crystal	symmetry	system	method	remark	result
YCoNi4	No. 65	-	r2SCAN	-	magnetic moment per atom 0.53 Bohr magnetons per atom
PrCuAl3	No. 107	applied [110]–[001] shear of +1.5%	CHGNet 0.3.0 (machine-learned potential)	-	total energy per atom referenced to zero strain 0.220 meV/atom; stress in shear 0.263 GPa
BaCd3S4	No. 221	-	MACE-MPA-0 (machine-learned potential)	-	mean atomic volume 24.5 A^3/atom
LiMn2O3	No. 15	-	PBE	not the ground state; doubtful: it includes the strain energy of another functional's geometry	formation energy from the elements -1.65 eV per atom
VPtTe4	No. 10	-	PBE	-	density of electronic states g(E) within roughly 0.2 eV on either side of the Fermi level 0.596 states/eV per atom; spin polarisation near the Fermi level 48.81 %; maximum spin magnetic moment on a single atom 1.881 μ_B
SiCO4	No. 186	-	LDA	-	calculated minimum direct energy gap 5.526 eV
In2GeSiO7	No. 8	-	PBEsol	-	a-axis lattice constant 6.600 Å; b lattice parameter 8.771 Å; unit cell dimension c 4.848 Å; crystallographic density D_x 5.352 g cm⁻³; mean distance to the closest neighbouring atom 1.764 Å; lattice parameter β (conventional cell) 102.0 °
ErFe2Co6As5	No. 59	-	PBE	-	mean atomic volume 13.8 A^3/atom